Q: What does DFT-PBEsol give for tetragonal FePd$_{2}$Cu (space group No. 139) (AFM ↑↓↑↓)?
A: The largest spin moment on one atom is 3.172 μB, the energy relative to the parallel start is 148.2 meV per Fe atom and the density of states within about 0.4 eV of the Fermi level is 0.824 states/eV per atom.

Q: What does DFT-HSE06 give for hexagonal Fe$_{3}$Sn (space group No. 194) (+1% strain along [1-100], no Poisson relaxation)?
A: The theoretical band gap is 0.00 eV.

Task: estimate the BLYP result for tetragonal TaMnIr$_{2}$ (space group No. 123) (parallel spins).
Answer: largest spin moment on one atom 2.657 μB

Task: estimate the DFT-r2SCAN result for Sn2HfGe3Se12 (space group P1).
Answer: density 4.889 g/cm³, mean distance to the nearest neighbour 2.412 Å, lattice constant a 6.405 Å, lattice constant b 9.600 Å, lattice constant c 9.652 Å and mean distance from the Hf site to its 4 nearest neighbours 2.558 Å